DFT results

tetragonal BiNbO4 [I4_1/a] was studied in HSE06, where its ΔH_f equals -2.1 eV atom⁻¹. monoclinic Ga2GeS5 [C2] was studied in r²SCAN, where its ΔH_f equals -0.6 eV atom⁻¹. Within r²SCAN, orthorhombic Li3Th2AgSi4 [C222] is found to have a ΔH_f of -0.5 eV atom⁻¹. orthorhombic TiZnAl [Cmmm] was studied in r²SCAN, where its ΔH_f equals -0.4 eV atom⁻¹. Within r²SCAN, monoclinic NaAlF4 [C2/m] is found to have a ΔH_f of -3.6 eV atom⁻¹. orthorhombic RbNaPdP2 [Cmcm] was studied in r²SCAN, where its ΔH_f equals -0.6 eV atom⁻¹. PtAu3Si [Cm] was studied in r²SCAN, where its ΔH_f equals -0.1 eV atom⁻¹. monoclinic SrPtS2 [C2/m] was studied in GGA-PBE, where its ΔH_f equals -1.2 eV atom⁻¹.